When the (11-20) face of PdAuAl<sub>4</sub> intermetallic (R-3m) (4.2-Å-thick slab) is calculated with PW91, the N(E) within ~0.2 eV of E<sub>F</sub> is 0.628 states/eV per atom. We ran PBEsol on the (001) face of TaNb<sub>2</sub>C<sub>3</sub> (tantalum niobium carbide) (I4/mmm) (13.4-Å-thick slab) and found that its N(E) within ~0.2 eV of E<sub>F</sub> is 0.311 states/eV per atom. We ran PBE on HfTiN2 (Pmmn) and found that its N(E) within ~0.2 eV of E<sub>F</sub> is 0.341 states/eV per atom, its G<sub>VRH</sub> is 139.4 GPa, its modulus of elasticity (Hill average) is 354.2 GPa, its ν (Hill average) is 0.271, its longitudinal sound velocity v<sub>l</sub> (polycrystalline) is 6.709 km s⁻¹ and its transverse elastic wave velocity in the polycrystal is 3.763 km s⁻¹. We ran LDA on the (11-20) face of CuPt-ordered GaInSb<sub>2</sub> (6.6-Å-thick slab) and found that its N(E) within ~0.2 eV of E<sub>F</sub> is 0.087 states/eV per atom. When the (0001) face of AgMg<sub>3</sub> intermetallic (P6<sub>3</sub>/mmc) (12.2-Å-thick slab) is calculated with PBEsol (remark: doubtful), the N(E) within ~0.2 eV of E<sub>F</sub> is 0.410 states/eV per atom. We ran revPBE on the (100) surface of RuIr (C2/m) (13.2 Å film) and found that its N(E) within ~0.2 eV of E<sub>F</sub> is 1.060 states/eV per atom. When a nanosheet of VZrS<sub>2</sub>Se<sub>2</sub> (Pm) (layer count 1) is calculated with vdW-DF2, the N(E) within ~0.2 eV of E<sub>F</sub> is 0.449 states/eV per atom, the degree of spin polarisation around E<sub>F</sub> is 81.23 % and the maximum site-projected spin moment is 1.301 μB. We ran PBE on the (100) surface of KMnP (P4/nmm) (9.5 Å film) (remark: not the ground state) and found that its N(E) within ~0.2 eV of E<sub>F</sub> is 0.602 states/eV per atom, its degree of spin polarisation around E<sub>F</sub> is -20.45 % and its maximum site-projected spin moment is 2.797 μB.